Relaxed structures from a DFT study of interstitial H near the interface of amorphous Al2O3 on β-Ga2O3(-201)

They can include metastable forms and reference structures, such as a clean host or a free molecule. Learned potentials proposed many of the starting structures, and made any amorphous part.

A periodic cell (Al48Ga60HO162, charge -1), relaxed in r2SCAN:
271
Lattice="10.5862 0 0 0.3246 10.5813 0 0 0 25.3893" pbc="T T T"
Al 0.461 9.939 0.034
Ga 5.97 8.684 0.132
Ga 3.679 6.661 0.222
Ga 7.829 0.146 0.423
Ga 9.879 2.257 0.351
Ga 1.691 4.238 0.456
O 3.382 4.857 0.826
O 5.451 6.94 0.787
O 7.608 9.077 1.038
O 0.985 2.671 1.091
O 0.399 5.518 1.075
O 4.766 9.953 1.108
O 9.594 0.47 1.182
O 3.884 1.911 1.245
O 6.207 4.021 1.167
O 8.389 6.134 1.165
O 6.654 1.435 1.27
O 2.611 7.696 1.286
O 10.492 8.493 1.31
O 1.852 10.43 1.316
O 8.81 3.389 1.406
Ga 6.461 5.882 2.025
Ga 4.346 3.761 2.091
Ga 2.083 1.6 2.235
Ga 8.695 8.024 2.188
Ga 3.216 9.275 2.175
Ga 1.043 7.188 2.251
Ga 5.073 0.79 2.428
Ga 7.275 2.896 2.492
Ga 9.385 4.947 2.484
Ga 10.848 10.111 2.634
O 4.945 5.307 3.129
O 2.769 3.21 3.16
O 7.126 7.358 3.153
O 3.322 0.382 3.301
O 5.51 2.523 3.339
O 9.901 6.716 3.259
O 7.672 4.636 3.362
O 2.082 6.025 3.417
O 4.3 8.181 3.408
O 1.495 8.831 3.408
O 0.636 1.076 3.485
O 9.264 9.444 3.452
O 6.467 10.247 3.502
O 8.34 1.756 3.59
O 10.533 3.922 3.558
Ga 3.791 6.493 3.959
Ga 5.996 8.53 4.021
Ga 1.667 4.356 4.071
Ga 7.802 0.097 4.162
Ga 10.019 2.261 4.155
Ga 9.762 6.888 5.137
Ga 3.202 0.521 5.165
Ga 5.391 2.645 5.204
Ga 7.572 4.77 5.217
Ga 1.387 8.957 5.256
O 4.91 0.95 5.704
O 7.094 3.075 5.737
O 9.285 5.203 5.708
O 0.866 7.272 5.726
O 3.083 9.422 5.731
O 4.235 3.842 5.936
O 1.51 4.488 5.926
O 6.418 5.969 5.933
O 3.677 6.599 5.855
O 8.613 8.063 5.936
O 5.873 8.706 5.893
O 7.696 0.261 5.993
O 2.067 1.72 5.952
O 9.884 2.39 5.993
O 10.797 10.173 5.968
Ga 4.868 5.383 6.946
Ga 4.112 8.349 6.934
Ga 0.513 1.134 6.997
Ga 8.121 2.028 7.02
Ga 2.691 3.25 6.978
Ga 10.305 4.144 6.981
Ga 1.917 6.228 6.952
Ga 7.067 7.49 6.968
Ga 9.241 9.594 6.997
Ga 6.268 10.481 6.98
O 2.545 7.771 7.94
O 9.328 0.777 7.999
O 6.55 1.453 7.986
O 0.936 2.907 7.98
O 8.747 3.581 7.992
O 3.124 5.019 7.982
O 0.37 5.656 7.991
O 5.286 7.12 7.961
O 7.471 9.23 7.984
O 4.721 9.886 7.959
O 1.571 0.046 8.186
O 3.739 2.176 8.187
O 5.92 4.317 8.19
O 8.114 6.408 8.186
O 10.293 8.514 8.19
Ga 3.259 0.495 8.773
Ga 5.41 2.653 8.781
Ga 7.599 4.756 8.816
Ga 9.801 6.844 8.788
Ga 1.401 8.95 8.767
Ga 0.8 3.053 9.848
Ga 5.178 7.259 9.836
Ga 9.207 0.922 9.877
Ga 2.999 5.15 9.862
Ga 7.351 9.368 9.867
O 0.339 1.356 10.339
O 2.51 3.462 10.38
O 4.697 5.582 10.408
O 6.878 7.669 10.361
O 9.051 9.81 10.393
O 5.826 0.012 10.527
O 8.032 2.168 10.543
O 3.127 0.634 10.619
O 5.284 2.796 10.636
O 10.226 4.222 10.644
O 9.72 6.965 10.634
O 4.039 8.445 10.63
O 1.296 9.052 10.606
O 7.492 4.901 10.668
O 1.858 6.324 10.686
Ga 1.394 0.295 11.585
Ga 6.463 1.563 11.553
Ga 3.52 2.428 11.681
Ga 8.679 3.624 11.691
Ga 5.698 4.556 11.728
Ga 0.269 5.754 11.697
Ga 7.888 6.603 11.669
Ga 2.482 7.878 11.671
Ga 10.105 8.732 11.668
Ga 4.687 9.99 11.66
O 8.51 8.113 12.547
O 10.782 10.321 12.505
O 1.974 1.826 12.624
O 7.414 0.581 12.747
O 4.689 1.19 12.702
O 6.924 3.351 12.725
O 4.12 3.981 12.658
O 6.322 6.091 12.693
O 2.916 9.608 12.67
O 9.678 2.487 12.85
O 9.135 5.382 12.777
O 0.696 7.537 12.808
O 1.298 4.66 12.865
O 5.79 8.967 12.851
O 3.498 6.863 12.957
Ga 9.167 0.742 13.399
Ga 0.772 2.974 13.392
Ga 7.551 9.423 13.446
Ga 2.963 5.172 13.464
Ga 5.206 7.34 13.457
H 9.117 9.781 13.938
Al 2.797 9.742 14.436
Al 4.678 1.209 14.504
Al 6.892 3.372 14.519
Al 9.141 5.486 14.599
Al 0.577 7.633 14.629
O 6.299 1.761 15.015
O 4.45 10.162 14.96
O 8.533 3.875 15.097
O 0.194 5.959 15.123
O 1.297 0.249 15.158
O 0.751 2.935 15.233
O 5.669 4.52 15.207
O 2.185 8.239 15.165
O 9.109 1.078 15.269
O 2.887 5.059 15.276
O 8.021 6.674 15.325
O 5.34 7.375 15.318
O 7.227 9.489 15.317
O 3.534 2.311 15.353
O 10.048 8.7 15.535
Al 6.433 6.062 15.908
Al 1.863 1.724 16.013
Al 7.31 0.672 16.132
Al 4.067 3.897 16.091
Al 9.636 2.713 16.214
Al 5.576 9.057 16.171
Al 10.493 10.366 16.221
Al 1.351 5.145 16.444
Al 8.457 8.297 16.454
Al 2.351 8.315 16.966
O 5.661 0.14 17.11
O 7.962 2.241 17.14
O 0.138 1.386 17.162
O 10.464 4.176 17.197
O 3.961 9.05 17.277
O 8.738 10.203 17.261
O 2.635 4.166 17.436
O 6.911 5.248 17.4
O 1.508 6.786 17.354
O 6.749 8.071 17.368
O 1.072 9.466 17.491
O 2.631 1.051 17.556
O 5.082 3.518 17.676
O 9.298 7.183 17.739
Al 4.105 0.144 17.93
Al 6.956 3.411 18.11
Al 1.114 0.438 18.3
Al 8.177 5.952 18.373
Al 3.796 4.117 18.725
Al 0.323 7.425 18.689
Al 7.783 0.576 18.811
Al 10.2 4.114 18.923
O 8.447 4.273 19.012
Al 6.621 8.287 19.125
O 6.602 1.933 19.21
O 10.713 5.747 19.569
O 4.351 0.448 19.69
O 4.165 5.559 19.676
O 7.457 6.812 19.742
O 2.099 7.907 19.652
O 4.917 8.344 19.734
O 7.534 9.654 19.716
O 9.125 0.702 19.906
O 0.446 2.887 19.882
O 10.294 8.591 19.931
O 1.163 0.186 19.975
O 3.475 2.949 20.018
Al 3.604 7.176 20.122
Al 5.192 2.07 20.301
Al 1.926 3.077 20.832
Al 4.4 9.714 20.81
Al 10.515 1.285 20.903
Al 1.222 9.111 20.855
Al 9.045 9.619 20.859
O 5.801 3.724 21
Al 0.323 5.826 21.312
Al 5.021 5.302 21.356
Al 7.978 6.5 21.404
O 1.659 4.665 21.69
O 4.082 6.865 21.814
O 2.904 9.432 21.787
O 9.235 5.245 21.851
O 8.635 8.039 21.931
O 10.592 10.248 21.93
O 5.379 1.48 22.002
O 1.57 1.832 21.97
O 0.894 7.327 22.017
O 6.403 6.239 22.097
O 5.532 9.321 22.103
O 9.49 2.216 22.25
O 8.135 10.554 22.332
Al 6.152 0.073 22.756
Al 5.603 3.143 22.783
O 4.287 4.421 22.797
Al 5.478 7.644 22.836
Al 8.888 3.742 22.904
Al 9.258 0.648 23.218
Al 2.642 4.762 23.187
O 7.193 3.707 23.509
Al 3.1 9.411 23.571
Al 1.738 1.72 23.689
Al 0.972 7.372 23.746
Al 8.621 8.295 23.678
O 6.914 7.966 24.003
O 3.054 0.532 24.117
O 2.06 3.406 24.167
O 2.187 6.135 24.23
O 4.263 8.157 24.201
O 9.859 7.044 24.251
O 1.523 8.953 24.273
O 0.237 1.028 24.368
O 5.273 2.422 24.428
O 9.757 4.147 24.415
O 9.412 9.728 24.41
O 6.201 10.5 24.514
O 8.26 1.671 24.686
Al 4.492 0.972 25.157
Al 6.826 2.881 25.162
Al 9.583 5.656 25.303

A periodic cell (Al48Ga60HO162, charge -1), relaxed in r2SCAN:
271
Lattice="10.5862 0 0 0.3246 10.5813 0 0 0 25.3893" pbc="T T T"
Al 0.459 9.932 0.03
Ga 5.965 8.678 0.128
Ga 3.674 6.656 0.218
Ga 9.876 2.253 0.346
Ga 7.826 0.14 0.42
Ga 1.688 4.235 0.444
O 3.377 4.852 0.823
O 5.445 6.935 0.785
O 7.602 9.071 1.036
O 0.982 2.669 1.085
O 0.395 5.512 1.072
O 4.76 9.948 1.105
O 9.589 0.466 1.179
O 3.879 1.907 1.239
O 6.201 4.014 1.161
O 8.383 6.127 1.161
O 6.649 1.429 1.266
O 2.604 7.691 1.281
O 10.486 8.488 1.309
O 1.847 10.426 1.312
O 8.806 3.381 1.406
Ga 6.455 5.876 2.021
Ga 4.339 3.756 2.087
Ga 2.075 1.597 2.229
Ga 1.037 7.183 2.247
Ga 8.689 8.018 2.185
Ga 3.209 9.271 2.169
Ga 5.066 0.786 2.423
Ga 7.269 2.89 2.486
Ga 9.378 4.94 2.48
Ga 10.84 10.107 2.63
O 4.938 5.302 3.124
O 7.119 7.352 3.15
O 2.762 3.205 3.156
O 3.314 0.38 3.295
O 5.503 2.518 3.333
O 9.891 6.71 3.255
O 7.663 4.63 3.356
O 2.075 6.02 3.411
O 4.29 8.177 3.402
O 1.487 8.828 3.404
O 9.256 9.44 3.45
O 0.628 1.073 3.482
O 6.459 10.244 3.501
O 8.33 1.752 3.591
O 10.523 3.917 3.558
Ga 3.783 6.488 3.954
Ga 5.986 8.525 4.012
Ga 1.659 4.352 4.066
Ga 7.794 0.092 4.159
Ga 10.01 2.257 4.153
Ga 9.747 6.883 5.132
Ga 3.188 0.52 5.157
Ga 5.378 2.642 5.197
Ga 7.556 4.762 5.21
Ga 1.374 8.955 5.251
O 4.896 0.949 5.7
O 7.079 3.07 5.74
O 9.266 5.199 5.707
O 0.852 7.27 5.715
O 3.07 9.423 5.728
O 3.665 6.599 5.849
O 2.053 1.719 5.947
O 4.218 3.841 5.917
O 1.493 4.487 5.92
O 6.399 5.961 5.922
O 8.597 8.059 5.931
O 5.856 8.703 5.885
O 7.682 0.257 5.993
O 9.867 2.389 5.994
O 10.782 10.173 5.963
Ga 4.85 5.376 6.936
Ga 1.897 6.226 6.945
Ga 4.098 8.346 6.931
Ga 0.497 1.135 6.991
Ga 8.105 2.023 7.026
Ga 2.678 3.251 6.966
Ga 10.285 4.141 6.981
Ga 7.045 7.485 6.952
Ga 9.226 9.591 6.991
Ga 6.251 10.48 6.971
O 2.525 7.774 7.923
O 9.315 0.774 8.004
O 6.539 1.441 7.998
O 0.922 2.908 7.975
O 8.726 3.574 8.003
O 3.11 5.015 7.964
O 0.342 5.66 7.978
O 5.274 7.115 7.959
O 7.445 9.221 7.973
O 4.71 9.888 7.959
O 1.555 0.047 8.175
O 3.732 2.182 8.176
O 5.896 4.306 8.186
O 8.08 6.408 8.179
O 10.281 8.506 8.174
Ga 3.239 0.504 8.755
Ga 5.4 2.641 8.795
Ga 7.57 4.758 8.807
Ga 9.767 6.844 8.775
Ga 1.385 8.951 8.751
Ga 0.791 3.059 9.843
Ga 2.994 5.139 9.842
Ga 5.168 7.243 9.837
Ga 7.323 9.36 9.845
Ga 9.209 0.89 9.889
O 0.34 1.36 10.336
O 9.028 9.77 10.346
O 2.503 3.456 10.377
O 4.688 5.566 10.407
O 6.86 7.67 10.399
O 3.122 0.653 10.598
O 8.042 2.102 10.635
O 5.295 2.771 10.65
O 10.206 4.245 10.607
O 1.83 6.33 10.588
O 9.631 6.98 10.619
O 3.999 8.435 10.572
O 1.257 9.084 10.594
O 6.168 10.573 10.594
O 7.462 4.886 10.665
Ga 1.361 0.28 11.596
Ga 6.47 1.523 11.647
Ga 2.441 7.864 11.622
Ga 10.081 8.718 11.631
Ga 4.625 9.977 11.63
Ga 3.526 2.408 11.666
Ga 8.664 3.665 11.662
Ga 5.695 4.531 11.719
Ga 0.261 5.767 11.663
Ga 7.884 6.633 11.709
O 10.601 10.391 12.411
O 1.973 1.802 12.627
O 2.924 9.621 12.606
O 4.723 1.171 12.707
O 6.927 3.298 12.733
O 4.116 3.964 12.654
O 6.307 6.079 12.697
O 0.665 7.422 12.662
O 8.531 8.18 12.654
O 7.497 0.443 12.832
O 9.708 2.597 12.834
O 1.301 4.654 12.821
O 9.102 5.416 12.757
O 5.693 8.901 12.812
O 3.451 6.847 12.917
Ga 9.193 0.917 13.339
Ga 0.82 2.993 13.399
Ga 2.947 5.16 13.45
Ga 7.365 9.346 13.423
Ga 5.136 7.285 13.471
H 1.059 9.214 13.869
Al 2.615 9.629 14.415
Al 4.634 1.157 14.522
Al 6.899 3.371 14.537
Al 9.18 5.543 14.586
Al 0.658 7.791 14.552
O 4.367 10.109 14.929
O 6.277 1.748 14.974
O 8.564 3.906 15.054
O 0.228 6.059 15.089
O 9.089 0.982 15.178
O 0.739 2.924 15.228
O 5.675 4.522 15.206
O 1.311 0.277 15.25
O 2.885 5.044 15.256
O 8.017 6.687 15.319
O 5.339 7.37 15.312
O 2.332 8.087 15.317
O 7.244 9.501 15.259
O 3.534 2.308 15.361
O 9.965 8.756 15.485
Al 6.44 6.067 15.901
Al 1.881 1.752 16.038
Al 7.283 0.686 16.114
Al 4.068 3.9 16.085
Al 9.638 2.754 16.202
Al 5.508 9.068 16.155
Al 10.532 10.367 16.164
Al 1.355 5.215 16.428
Al 8.445 8.304 16.434
O 5.609 0.164 17.033
O 7.945 2.305 17.014
Al 2.37 8.293 17.063
O 0.07 1.399 17.165
O 10.472 4.211 17.174
O 6.732 8.102 17.345
O 3.97 9.067 17.347
O 8.671 10.245 17.266
O 2.642 4.179 17.42
O 6.909 5.258 17.395
O 1.496 6.766 17.435
O 1.047 9.46 17.493
O 2.602 1.084 17.596
O 5.086 3.516 17.669
O 9.28 7.196 17.732
Al 4.085 0.167 17.926
Al 6.963 3.409 18.069
Al 1.068 0.445 18.291
Al 8.188 5.939 18.366
Al 3.796 4.116 18.716
Al 0.289 7.421 18.691
Al 7.777 0.52 18.832
Al 10.21 4.113 18.904
O 8.453 4.251 18.98
Al 6.615 8.266 19.112
O 6.623 1.913 19.161
O 10.675 5.748 19.577
O 2.12 7.935 19.649
O 4.375 0.443 19.683
O 4.162 5.554 19.676
O 7.459 6.795 19.731
O 7.527 9.622 19.734
O 4.931 8.32 19.756
O 9.117 0.683 19.919
O 0.447 2.884 19.868
O 10.294 8.585 19.94
O 1.149 0.19 19.967
O 3.484 2.943 20.008
Al 3.603 7.17 20.136
Al 5.216 2.064 20.279
Al 1.931 3.066 20.818
Al 1.23 9.119 20.845
Al 4.409 9.707 20.802
Al 10.511 1.28 20.904
Al 9.047 9.599 20.876
O 5.816 3.714 20.984
Al 5.023 5.288 21.346
Al 0.314 5.812 21.315
Al 7.975 6.488 21.398
O 1.658 4.654 21.678
O 4.072 6.845 21.826
O 2.908 9.436 21.781
O 9.226 5.232 21.855
O 8.636 8.022 21.934
O 10.595 10.239 21.935
O 5.401 1.471 21.983
O 1.565 1.828 21.963
O 0.897 7.31 22.013
O 6.398 6.231 22.089
O 5.526 9.315 22.109
O 9.486 2.206 22.248
O 8.137 10.536 22.339
Al 6.153 0.063 22.755
Al 5.606 3.129 22.77
O 4.286 4.397 22.777
Al 5.474 7.634 22.834
Al 8.884 3.732 22.904
Al 9.259 0.638 23.219
Al 2.644 4.756 23.172
O 7.189 3.7 23.506
Al 3.099 9.407 23.564
Al 1.734 1.716 23.682
Al 0.973 7.364 23.741
Al 8.619 8.285 23.679
O 6.911 7.955 24.001
O 3.051 0.528 24.111
O 2.058 3.403 24.158
O 2.187 6.124 24.226
O 9.859 7.035 24.25
O 4.26 8.152 24.201
O 1.522 8.946 24.269
O 0.235 1.022 24.365
O 5.27 2.41 24.417
O 9.753 4.136 24.415
O 9.411 9.719 24.412
O 6.198 10.493 24.513
O 8.256 1.664 24.682
Al 4.487 0.965 25.152
Al 6.819 2.873 25.156
Al 9.579 5.649 25.3

A periodic cell (Al48Ga60HO162, net moment 1 μB), relaxed in r2SCAN:
271
Lattice="10.5862 0 0 0.3246 10.5813 0 0 0 25.3893" pbc="T T T"
Al 0.472 9.929 0.027
Ga 5.98 8.677 0.125
Ga 3.69 6.651 0.217
Ga 9.889 2.248 0.344
Ga 7.839 0.141 0.416
Ga 1.701 4.228 0.445
O 3.392 4.849 0.81
O 5.46 6.936 0.776
O 7.619 9.07 1.026
O 0.995 2.662 1.078
O 0.412 5.51 1.063
O 4.775 9.948 1.092
O 9.601 0.465 1.172
O 3.892 1.905 1.231
O 6.216 4.015 1.153
O 8.4 6.128 1.152
O 6.664 1.431 1.252
O 2.618 7.69 1.271
O 10.499 8.489 1.299
O 1.858 10.425 1.305
O 8.817 3.382 1.393
Ga 6.468 5.877 2.015
Ga 4.353 3.756 2.081
Ga 2.089 1.595 2.226
Ga 1.051 7.182 2.239
Ga 8.702 8.018 2.18
Ga 3.223 9.27 2.161
Ga 5.078 0.786 2.415
Ga 7.281 2.892 2.478
Ga 9.391 4.941 2.472
Ga 10.853 10.107 2.626
O 4.95 5.303 3.121
O 7.132 7.353 3.147
O 2.774 3.205 3.152
O 9.906 6.71 3.249
O 3.327 0.378 3.29
O 5.516 2.518 3.326
O 7.678 4.631 3.351
O 2.083 6.026 3.419
O 4.297 8.183 3.408
O 1.501 8.826 3.399
O 9.27 9.439 3.449
O 0.641 1.071 3.483
O 6.466 10.249 3.501
O 8.337 1.759 3.593
O 10.532 3.923 3.562
Ga 3.796 6.49 3.952
Ga 5.998 8.527 4.01
Ga 10.022 2.258 4.147
Ga 1.672 4.353 4.065
Ga 7.805 0.094 4.152
Ga 3.198 0.524 5.147
Ga 9.762 6.883 5.121
Ga 5.385 2.646 5.185
Ga 7.569 4.768 5.2
Ga 1.387 8.956 5.24
O 4.899 0.959 5.718
O 9.271 5.21 5.732
O 0.855 7.281 5.742
O 7.079 3.083 5.756
O 3.071 9.436 5.751
O 4.233 3.84 5.938
O 1.501 4.489 5.931
O 6.418 5.961 5.944
O 3.673 6.607 5.862
O 8.617 8.054 5.947
O 5.868 8.71 5.895
O 7.693 0.257 5.993
O 2.066 1.718 5.96
O 9.876 2.392 5.996
O 10.799 10.17 5.977
Ga 4.86 5.382 6.933
Ga 1.913 6.234 6.946
Ga 7.062 7.489 6.949
Ga 4.105 8.353 6.932
Ga 0.51 1.137 6.981
Ga 8.116 2.025 7.006
Ga 2.685 3.253 6.965
Ga 10.299 4.142 6.979
Ga 9.24 9.59 6.978
Ga 6.261 10.476 6.964
O 9.321 0.779 8.006
O 6.562 1.432 8.012
O 0.923 2.904 7.995
O 8.743 3.568 8.029
O 3.119 5.024 7.984
O 0.368 5.652 8.01
O 5.286 7.124 7.972
O 2.539 7.777 7.964
O 7.465 9.222 7.99
O 4.725 9.886 7.987
O 1.54 0.075 8.227
O 3.72 2.198 8.214
O 5.89 4.332 8.232
O 8.083 6.436 8.238
O 10.271 8.535 8.227
Ga 3.244 0.507 8.752
Ga 5.412 2.639 8.758
Ga 7.585 4.762 8.799
Ga 9.795 6.849 8.764
Ga 1.39 8.965 8.762
Ga 0.775 3.063 9.846
Ga 2.975 5.16 9.841
Ga 5.159 7.268 9.822
Ga 7.349 9.363 9.841
Ga 9.185 0.93 9.854
O 0.29 1.382 10.429
O 2.477 3.485 10.422
O 9.028 9.828 10.435
O 4.663 5.61 10.465
O 6.841 7.692 10.463
O 3.115 0.653 10.626
O 5.298 2.759 10.642
O 9.681 7.001 10.649
O 3.999 8.447 10.62
O 1.249 9.11 10.634
O 6.181 10.565 10.609
O 8.027 2.129 10.662
O 10.198 4.255 10.651
O 7.442 4.927 10.696
O 1.825 6.348 10.66
Ga 1.346 0.295 11.619
Ga 6.477 1.499 11.632
Ga 5.671 4.449 11.605
Ga 7.976 6.663 11.621
Ga 2.438 7.89 11.641
Ga 4.629 9.995 11.607
Ga 3.511 2.406 11.656
Ga 8.659 3.668 11.682
Ga 0.275 5.772 11.678
Ga 10.092 8.764 11.665
O 4.74 1.186 12.709
O 1.986 1.807 12.661
O 4.136 3.956 12.661
O 8.528 8.18 12.663
O 2.879 9.62 12.671
O 10.714 10.295 12.652
O 6.926 3.381 12.775
O 9.077 5.443 12.791
O 6.263 6.125 12.773
O 0.678 7.546 12.782
O 5.675 8.934 12.837
O 7.508 0.461 12.861
O 9.703 2.597 12.863
O 1.285 4.689 12.869
O 3.425 6.853 12.943
Ga 9.216 0.909 13.355
Ga 0.819 3.003 13.401
Ga 2.966 5.141 13.445
Ga 7.371 9.354 13.421
H 6.579 5.632 13.543
Ga 5.025 7.403 13.547
Al 2.781 9.774 14.435
Al 4.673 1.231 14.508
Al 6.919 3.379 14.584
Al 9.159 5.509 14.618
Al 0.575 7.662 14.594
O 4.448 10.174 14.943
O 6.297 1.772 15.015
O 8.578 3.886 15.095
O 0.204 5.995 15.122
O 1.295 0.282 15.156
O 9.087 0.989 15.195
O 0.757 2.948 15.236
O 5.732 4.607 15.208
O 2.176 8.266 15.157
O 2.909 5.076 15.26
O 8.001 6.684 15.309
O 7.261 9.495 15.266
O 3.543 2.335 15.354
O 5.307 7.406 15.355
O 9.997 8.77 15.4
Al 1.873 1.748 16.022
Al 6.447 6.159 16.041
Al 7.319 0.685 16.123
Al 4.08 3.924 16.096
Al 9.659 2.75 16.228
Al 5.559 9.091 16.184
Al 10.518 10.375 16.171
Al 1.374 5.169 16.445
Al 8.482 8.316 16.438
Al 2.348 8.331 16.968
O 5.652 0.132 17.077
O 0.109 1.395 17.135
O 7.977 2.272 17.061
O 10.492 4.196 17.195
O 8.722 10.199 17.24
O 1.52 6.796 17.34
O 6.743 8.036 17.329
O 3.953 9.073 17.267
O 2.663 4.18 17.422
O 6.962 5.249 17.445
O 1.049 9.48 17.45
O 2.613 1.06 17.556
O 5.111 3.53 17.646
O 9.324 7.195 17.703
Al 4.095 0.159 17.933
Al 6.994 3.404 18.111
Al 1.08 0.447 18.296
Al 8.264 5.927 18.402
Al 3.824 4.111 18.719
Al 0.348 7.421 18.697
Al 7.8 0.526 18.831
Al 10.245 4.09 18.929
O 8.494 4.229 19.007
Al 6.637 8.249 19.12
O 6.63 1.905 19.166
O 10.708 5.744 19.557
O 2.111 7.898 19.619
O 4.376 0.439 19.677
O 4.187 5.558 19.652
O 7.508 6.799 19.735
O 4.932 8.331 19.706
O 7.554 9.616 19.7
O 9.16 0.682 19.884
O 0.495 2.855 19.852
O 10.309 8.58 19.922
O 1.183 0.162 19.96
O 3.503 2.932 19.993
Al 3.615 7.168 20.114
Al 5.225 2.06 20.288
Al 1.961 3.057 20.827
Al 4.425 9.702 20.8
Al 10.543 1.264 20.91
Al 1.24 9.095 20.858
Al 9.068 9.596 20.875
O 5.829 3.714 20.962
Al 5.042 5.291 21.339
Al 0.339 5.815 21.31
Al 8.001 6.491 21.414
O 1.679 4.651 21.666
O 9.255 5.232 21.838
O 4.099 6.852 21.795
O 2.927 9.414 21.768
O 8.657 8.03 21.935
O 10.612 10.231 21.919
O 5.408 1.468 21.978
O 1.589 1.812 21.958
O 0.917 7.322 21.997
O 6.417 6.23 22.078
O 5.565 9.305 22.076
O 9.512 2.203 22.229
O 8.155 10.554 22.304
Al 6.174 0.061 22.746
Al 5.622 3.128 22.768
O 4.299 4.395 22.757
Al 5.493 7.635 22.831
Al 8.905 3.725 22.898
Al 9.269 0.642 23.218
Al 2.66 4.749 23.174
O 7.207 3.697 23.488
Al 3.113 9.403 23.562
Al 1.751 1.71 23.685
Al 0.991 7.363 23.735
Al 8.637 8.277 23.689
O 6.927 7.952 23.992
O 3.07 0.523 24.099
O 2.073 3.397 24.151
O 2.206 6.127 24.205
O 9.878 7.027 24.236
O 4.279 8.153 24.181
O 1.533 8.946 24.256
O 0.248 1.017 24.354
O 5.287 2.41 24.408
O 9.771 4.136 24.401
O 9.422 9.72 24.397
O 6.214 10.489 24.497
O 8.272 1.661 24.665
Al 4.505 0.962 25.146
Al 6.835 2.874 25.152
Al 9.596 5.643 25.295
